{"formula": "Ru(0001) (clean surface)", "case": "Co(CO)3(NO) adsorbed on a full inhibitor layer of (dimethylamino)trimethylsilane (bound by SiMe3(NMe2) → SiC5H14N* + ½ H2; 1.9 per nm²), 1.57 nm² supercell, gas pressure 10 Pa", "xc": "transition-state theory on r2SCAN+rVV10", "remark": "not checked against measurements; it binds more strongly between the inhibitors; with estimated vibrations", "log10 of the equilibrium fractional coverage by the intact molecule, ignoring reactions (250 °C)": -9.7}
{"formula": "bare TiN(100)", "case": "Mo(CO)6 adsorbed on a full inhibitor layer of methanesulfonic acid (bound by MeSO3H → CH3SO3* + ½ H2; 5.6 per nm²), less one molecule per cell,, 1.78 nm² cell, gas at 10 Pa", "xc": "transition-state theory on r2SCAN+rVV10", "remark": "not checked against measurements; with estimated vibrations", "log10 of the equilibrium fractional coverage by the intact molecule, ignoring reactions (250 °C)": -5.2}
{"formula": "amorphous WO3 with 4.1 OH per nm² (a model of tungsten's native oxide)", "case": "reaction C6H11O* + H* → C6H12O at a full inhibitor layer of 3-hexyne (bound by hexyne + H* → C6H11*; 2.7 per nm²), 1.46 nm² cell", "xc": "transition-state theory on optB88-vdW//r2SCAN+rVV10", "remark": "r2SCAN+rVV10 missed its lab check on layers' densities and losses; one patch of a glass that a learned potential made", "Arrhenius activation energy of the forward reaction (250 °C) [eV]": 1.64, "log10 of the rate constant of the forward reaction in s⁻¹ (250 °C)": -3.2, "log10 of the reverse rate constant in s⁻¹ (250 °C)": 1.5, "Arrhenius activation energy of desorption of the gaseous product (250 °C) [eV]": 1.63, "log10 of the rate constant of desorption of the gaseous product in s⁻¹ (250 °C)": 3.6}
{"formula": "amorphous HfO2 with 6.7 F per nm²", "case": "reaction MoO2Cl2 → MoO2Cl* + Cl* at a full inhibitor layer of (dimethylamino)trimethylsilane (bound by SiMe3(NMe2) + F* → C2H6N* + SiC3H9F; 2.5 per nm²), 1.19 nm² cell", "xc": "rev-vdW-DF2//r2SCAN+rVV10", "remark": "not checked against measurements; one patch of a glass that a learned potential made; the slab has a lower form", "reaction energy (from the separated reactants to the adsorbed products) [eV]": -0.83}
{"formula": "bare W(110)", "case": "reaction HfCl4 → HfCl3* + Cl* at a full inhibitor layer of 1,2-ethanedithiol (bound by ethanedithiol → C2H5S2* + ½ H2; 3.4 per nm²), less one molecule per cell,, 1.48 nm² cell, gas at 10 Pa", "xc": "transition-state theory on optB88-vdW//r2SCAN+rVV10", "remark": "not checked against measurements; an unconfirmed saddle; with estimated vibrations", "Arrhenius activation energy of the reaction from the adsorbed state (250 °C) [eV]": 0.38, "log10 of the rate constant of the reaction from the adsorbed state in s⁻¹ (250 °C)": 9.5, "log10 of the reverse rate constant in s⁻¹ (250 °C)": 12.7, "log10 of the forward rate per site in s⁻¹, ignoring the reverse reaction (250 °C)": 4.1}
{"formula": "Cu(111) (clean surface)", "case": "HfCl4 adsorbed on a full inhibitor layer of imidazole (bound by imidazole → C3H3N2* + ½ H2; 6.1 per nm²), supercell area of 1.48 nm²", "xc": "transition-state theory on r2SCAN+rVV10", "remark": "not checked against measurements; with estimated vibrations", "log10 of the rate constant of molecular desorption in s⁻¹ (150 °C)": 12.3}
{"formula": "clean Ru(0001) vs. a-Si3N4 bearing 4.3 NH2/nm² and 4.3 NH/nm²", "case": "initial uptake of tris(acetylacetonato)iridium with no inhibitor, at 10 Pa precursor", "xc": "transition-state theory on rev-vdW-DF2//r2SCAN+rVV10 (no better than guessing on published processes)", "remark": "this method missed its lab check on sticking probabilities; first steps on ideal surfaces, not a film's selectivity; one patch of a glass that a learned potential made; the slab has a lower form; this approach missed its lab check on selectivity; uptake on Ru(0001) may be too high", "log10 of the uptake rate on Ru(0001) over that on Si3N4 (150 °C)": 18.0, "log10 of the uptake rate on Ru(0001) over that on Si3N4 (250 °C)": 15.9, "log10 of the uptake rate on Ru(0001) over that on Si3N4 (350 °C)": 14.5}
{"formula": "β-Si3N4(0001) with 6.0 OH and 6.0 NH per nm², carrying the product of O-H* + RuCp2 → O-Ru(C5H5)* + CpH", "case": "H2 adsorbed, 1.50 nm² cell", "xc": "optB88-vdW//r2SCAN+rVV10", "remark": "not checked against measurements; the slab has a lower form", "molecular adsorption energy (negative if bound) [eV]": -0.45}
{"formula": "amorphous MoO3 with 4.1 OH/nm² (model of the native oxide on Mo)", "case": "reaction C4H12NOSi* + H2 → C4H13NOSi + H* at a full inhibitor layer of bis(dimethylamino)dimethylsilane (bound by SiMe2(NMe2)2 + H* → SiC4H12N* + C2H7N; 2.0 per nm²), supercell area of 1.46 nm²", "xc": "r2SCAN+rVV10", "remark": "one patch of a glass that a learned potential made", "length of the new H-Mo bond in the product [Å]": 1.70}
{"formula": "dried a-SiO2 substrate with strained Si exposed at the surface and free OH at 1.4 groups/nm²", "case": "reaction [C6H5N]H* + Ru(EtCp)2 → [C6H5N]Ru(EtCp)* + EtCpH (Ru(EtCp)2 = bis(ethylcyclopentadienyl)ruthenium) at a full inhibitor layer of aniline (bound by aniline → C6H6N* + H*; 1.4 per nm²), supercell area of 1.45 nm²", "xc": "rev-vdW-DF2//r2SCAN+rVV10", "remark": "not checked against measurements; one patch of a glass that a learned potential made; the slab has a lower form", "transition-state energy (relative to the separated reactants) [eV]": 1.95, "activation barrier (from the adsorbed state) [eV]": 2.81, "reaction energy (from the separated reactants to the adsorbed products) [eV]": 0.95, "reaction energy (from the separated reactants to the separated products) [eV]": 1.86}
{"formula": "O-precovered Mo(110) (θ = 0.5 ML, threefold hollows, 2×1 structure)", "case": "reaction Ru(EtCp)2 → C14H17Ru* + H* (by C-H scission, on the surface's metal atoms; Ru(EtCp)2 = bis(ethylcyclopentadienyl)ruthenium) at a full inhibitor layer of (dimethylamino)trimethylsilane (bound by SiMe3(NMe2) → SiC3H9* + C2H6N*; 1.1 per nm²), 1.82 nm² supercell, gas pressure 10 Pa", "xc": "transition-state theory on optB88-vdW//r2SCAN+rVV10", "remark": "not checked against measurements; an unconfirmed saddle; the inhibitors move aside, over an unknown barrier; with estimated vibrations", "Arrhenius activation energy of the reaction from the adsorbed state (250 °C) [eV]": 1.32, "log10 of the rate constant of the reaction from the adsorbed state in s⁻¹ (250 °C)": 0.8, "log10 of the reverse rate constant in s⁻¹ (250 °C)": 10.1, "log10 of the reaction probability per collision (250 °C)": -8.0}
{"formula": "wurtzite CoO(0001) with 5.7 bridging OH per nm² (a model of cobalt's native oxide)", "case": "reaction C3H9OSi* + H2O → C3H10OSi + OH* at a full inhibitor layer of (dimethylamino)trimethylsilane (bound by SiMe3(NMe2) + H* → SiC3H9* + C2H7N; 2.8 per nm²), 1.40 nm² cell", "xc": "r2SCAN+rVV10", "remark": "this method missed its lab check on layers' densities and losses", "reaction energy (from the separated reactants to the adsorbed products) [eV]": -0.21, "reaction energy (from the separated reactants to the separated products) [eV]": 0.86, "reaction energy (from the separated reactants to the separated products, with the surface annealed) [eV]": 0.70, "desorption energy of the gaseous product [eV]": 1.06}
{"formula": "native-oxide model for ruthenium consisting of a disordered RuO2 layer on Ru(0001) with 3.8 OH per square nanometre", "case": "reaction O-H* + Ru(tmm)(CO)3 → O-Ru(CO)3(tmm·H)* (Ru(tmm)(CO)3 = tricarbonyl(trimethylenemethane)ruthenium) at a full inhibitor layer of acetylacetone (enol) (bound by Hacac + OH* → C5H7O2* + H2O; 2.5 per nm²), less one molecule per cell,, 1.57 nm² supercell, gas pressure 10 Pa", "xc": "transition-state theory on optB88-vdW//r2SCAN+rVV10", "remark": "not checked against measurements; from a constrained structure, not a true saddle; its electronic state is in doubt; one patch of a glass that a learned potential made; the product can fall back, so it assumes a further step that takes 1 s; the true top may be higher; with estimated vibrations", "log10 of the net rate per site in s⁻¹, ignoring competing reactions (150 °C)": -5.4, "log10 of the net rate per site in s⁻¹, ignoring competing reactions (250 °C)": -7.1, "log10 of the net rate per site in s⁻¹, ignoring competing reactions (350 °C)": -8.2}
{"formula": "hydroxylated monoclinic ZrO2(-111), with 4.5 bridging OH per nm²", "case": "tetrakis(dimethylamido)hafnium adsorbed on a full inhibitor layer of acetylacetone (enol) (bound by Hacac + OH* → C5H7O2* + H2O; 3.0 per nm²), less one molecule per cell,, 1.33 nm² cell", "xc": "r2SCAN+rVV10", "remark": "the reference layer relaxed to a lower form", "shortest distance from the molecule's N to the surface's H [Å]": 1.99, "height of the precursor's Hf above the undisturbed layer's top heavy atom [Å]": 0.4, "net Bader charge of the adsorbed molecule [e]": 0.03}
{"formula": "bare cubic TaN(100), distorted", "case": "dicarbonyl(cyclopentadienyl)(ethyl)ruthenium adsorbed, 1.54 nm² cell", "xc": "r2SCAN+rVV10", "remark": "a structure isn't fully relaxed; the ideal slab's distortion is peculiar to this cell", "change in the cell's dipole moment on adsorption (positive if its positive end points outward) [e Å]": 0.17, "change in work function on adsorption [eV]": -0.24, "zero-point correction to the adsorption energy [eV]": -0.04, "harmonic entropy of adsorption (250 °C, 1 bar) [J/(mol K)]": -234}
{"formula": "amorphous Al2O3 with 7.2 OH/nm²", "case": "reaction O-H* + InCp → O-In* + CpH (InCp = (cyclopentadienyl)indium) at a full inhibitor layer of aniline (bound by aniline + OH* → C6H6N* + H2O; 4.5 per nm²), less one molecule per cell,, 1.11 nm² supercell, gas pressure 10 Pa", "xc": "transition-state theory on r2SCAN+rVV10", "remark": "not checked against measurements; one patch of a glass that a learned potential made; the slab has a lower form; with estimated vibrations", "Arrhenius activation energy of the reaction from the adsorbed state (250 °C) [eV]": 0.89, "log10 of the prefactor of the reaction from the adsorbed state in s⁻¹ (250 °C)": 12.3, "log10 of the rate constant of the reaction from the adsorbed state in s⁻¹ (250 °C)": 3.8, "log10 of the reverse rate constant in s⁻¹ (250 °C)": 0.8, "log10 of the reaction probability per collision (250 °C)": -9.1}